We ran r2SCAN+U+rVV10 on Cs3HgMn2Br9 in R3m, rhombohedral and found that its ΘCW is -63 K.

We ran r2SCAN+rVV10 on K2CaPaSe4 in P2/m, monoclinic and found that its shortest Pa–Se distance is 2.84 Å, its shortest Ca–Se distance is 2.97 Å and its shortest K–Se distance is 3.24 Å.

When Y2RhAuC in P4/mmm, tetragonal is calculated with r²SCAN, the ε1 at 633 nm is 1.9 and the ε2 at 633 nm is 14.

We ran r²SCAN on Pd7Cu4Au in P-3m1 and found that its L* (CIELAB colour) is 82, its a* is 1, its CIELAB b* is 6 and its C* value in CIELAB color space is 6.